1. Si, Ga–Co complex (Ga$_\text{Si}$–Co$_\text{i}$), charge 0, spin 1, about C3v symmetry, nucleus: Co with 1 Ga at 2.43 Å and 9 Si at 2.45 to 2.76 Å, part of the defect and with the most spin: r2SCAN on HSE06 geometries (remark: not checked against measurements) quadrupole coupling eQVzz/h of ⁵⁹Co 6.54 MHz
2. amorphous indium gallium oxide with an atomic In:Ga ratio of 1:2, O atom (bonded to 1 In and 2 Ga; 2.81 Å from the defect) at an O vacancy holding one H (charge -1; as H on metal; the missing O was bonded to 3 Ga; nearest metals Ga at 2.0 Å, Ga at 2.0 Å, Ga at 2.6 Å, In at 3.2 Å and Ga at 3.3 Å): HSE06 on r2SCAN geometries (remark: such values missed their lab check; a learned potential made the glass; metals trap two of the electrons, and in HSE06 such forms are almost never as stable as charge +1) quadrupole coupling C_Q of ¹⁷O 5.90 MHz
3. amorphous indium gallium oxide with an atomic In:Ga ratio of 1:1, O atom (bonded to 2 In and 1 Ga; 3.80 Å from the defect) at an O vacancy holding one H (charge +1; as H on metal; the missing O was bonded to 3 Ga; nearest metals Ga at 1.7 Å, Ga at 2.0 Å, Ga at 2.3 Å, Ga at 3.3 Å and In at 3.5 Å): DFT (r2SCAN) (remark: such values missed their lab check; a learned potential made the glass) quadrupole coupling C_Q of ¹⁷O 4.96 MHz, field-gradient asymmetry η 0.64
4. α-cristobalite SiO$_{2}$(101) slab with single (Q3) silanols at a coverage of 4.9 nm⁻², N atom (in C4H12NO3Si; bonded to 2 C and Si; accepting an H bond from O) of the adsorbed product of the step O-SiMe2(NMe2)* + O3 → O-SiMe(NMe2)(OOOMe)* (earlier: SiMe2(NMe2)2 binds at O-H and loses NMe2 as HNMe2), areal coverage of 0.61 per square nanometer: HSE06 ΔSCF on r2SCAN+rVV10 geometries (remark: not checked against measurements; the product may have lower forms) core-level N 1s binding-energy shift (relative to N bonded to 2 C and Si in gaseous SiMe2(NMe2)2) 0.88 eV